Simulation summary

- amorphous Al₂O₃ bearing 7.2 OH groups per square nanometer, surface Al atom (bonded to 3 O, and to N of the adsorbate; 0.7 Å below the adsorbate-free surface's top heavy atom) beside intact adsorbed NH, θ = 0.90 nm⁻²: HSE06 ΔSCF on r2SCAN+rVV10 geometries (remark: one small patch, and a learned potential made the glass; the surface is metastable, as it has a lower form; its calibration, in a metal, may not carry over; at best metastable, as a reacted form is lower; a bond of the surface opens) core-level Al 2p3/2 binding energy (from the vacuum level of the adsorbate-free surface, calibrated to one measured line) 79.24 eV